Simulation summary

boron nitride (No. 160) / r2SCAN+rVV10 / smallest vertical gap to the next band up among states near the conduction band edge 0.62 eV / lightest principal electron mass 0.44 m_0 / electron effective mass in the heaviest direction 0.71 m_0 / energy separation between the CBM and the opposite-spin conduction band edge 0.00 eV / energy separation to the next conduction band at the CBM 0.77 eV / smallest energy separation to the next band among states near the valence band maximum 0.00 eV